Crystal & Case & Method & Remark & Result \\
\hline
clean TiN(100) & reaction [C4H9S]* + Si2Cl6 → Cl* + [C4H9S]Si(SiCl3)Cl2 at a full inhibitor layer of butanethiol (bound by BuSH → C4H9S* + ½ H2; 5.6 per nm²), less one molecule per cell,, 1.78 nm² cell, gas at 10 Pa & transition-state theory on optB88-vdW//r2SCAN+rVV10 & not checked against measurements; the reference layer relaxed to a lower form; with estimated vibrations & Arrhenius activation energy of the surface reaction starting from the adsorbed state at 400 °C 2.05 eV; common logarithm of the forward reaction rate coefficient (per second, from the adsorbed state) at 400 °C -3.6; lg of the reactive collision probability at the surface at 400 °C -16.9 \\
amorphous HfO$_2$ with 6.7 OH/nm² & reaction C2H3O2* + H2O → AcOH + OH* at a full inhibitor layer of acetic acid (bound by AcOH + OH* → C2H3O2* + H2O; 6.7 per nm²), 1.19 nm² cell, gas at 10 Pa & transition-state theory on r2SCAN+rVV10 & this method missed its lab check on layers' densities and losses; a lower path may exist; an unconfirmed saddle; one patch of a glass that a learned potential made; the top comes before the co-reactant splits; with estimated vibrations & Arrhenius activation energy of the surface reaction starting from the adsorbed state at 250 °C 1.22 eV; log10 of the pre-exponential factor for the reaction from the adsorbed state in s⁻¹ at 250 °C 14.7; common logarithm of the forward reaction rate coefficient (per second, from the adsorbed state) at 250 °C 3.0; log10 of the backward rate constant (s⁻¹) at 250 °C 10.6; lg of the reactive collision probability at the surface at 250 °C -8.3 \\
bare W(110) surface & reaction MoOF4 → MoOF3* + F* at a full inhibitor layer of butanethiol (bound by BuSH → C4H9S* + ½ H2; 6.1 per nm²), 1.48 nm² cell, gas at 10 Pa & transition-state theory on r2SCAN+rVV10 & not checked against measurements; from a constrained structure, not a true saddle; the adsorbed precursor is ionized, so this holds only at about one per cell; the top may be a constrained point on the way into the layer; with estimated vibrations & Arrhenius activation energy of the surface reaction starting from the adsorbed state at 400 °C 1.56 eV; log10 of the pre-exponential factor for the reaction from the adsorbed state in s⁻¹ at 400 °C 12.2; common logarithm of the forward reaction rate coefficient (per second, from the adsorbed state) at 400 °C 0.5 \\
model SiOCH: methylated a-SiO$_2$, 2.8 Si-CH$_3$ nm⁻², 1.4 OH nm⁻² & reaction C2H3O2* + HCl → AcOH + Cl* at a full inhibitor layer of acetic acid (bound by AcOH + OH* → C2H3O2* + H2O; 0.7 per nm²), 1.45 nm² cell, gas at 10 Pa & transition-state theory on r2SCAN+rVV10 & this method missed its lab check on layers' densities and losses; a higher saddle may lie on the way; one patch of a glass that a learned potential made; the saddle covers only part of the step; the slab may have a lower form & Arrhenius activation energy of the surface reaction starting from the adsorbed state at 250 °C 0.75 eV; log10 of the pre-exponential factor for the reaction from the adsorbed state in s⁻¹ at 250 °C 10.6; common logarithm of the forward reaction rate coefficient (per second, from the adsorbed state) at 250 °C 3.3; log10 of the backward rate constant (s⁻¹) at 250 °C 5.3; lg of the reactive collision probability at the surface at 250 °C -8.5 \\